Calculated properties

Task: estimate the r2SCAN+rVV10 result for a C atom (in C6H6N; bonded to N and 2 C) of the adsorbed product of the step OH* + aniline → NHPh* + H2O on hydroxyl-covered hexagonal La2O3(0001) bearing 10.0 OH groups per square nanometer (coverage 0.83 per nm²) (remark: one of several forms of this termination; the surface is metastable, as it has a lower form; the product may have lower forms).
Answer: bond distance R(C–N) 1.36 Å, bond length d(C-C) 1.42 Å and vertical distance above the highest heavy atom of the adsorbate-free surface 1.4 Å